Simulation summary

When rhombohedral Er2NO (R-3m, rhombohedral) is calculated with SevenNet-l3i5 (machine-learned potential) (remark: not the ground state), the shear modulus (Hill average) is 90.56 GPa, the Young's modulus (Hill average) is 230.2 GPa, the elastic constant C11 is 294.3 GPa, the elastic constant C12 is 110.0 GPa, the elastic constant C13 is 108.2 GPa and the elastic constant C33 is 267.0 GPa.
We ran DFT-PBEsol on Zr8In4Zn3Ga (I4/mmm) and found that its density of states within about 0.4 eV of the Fermi level is 0.689 states/eV per atom.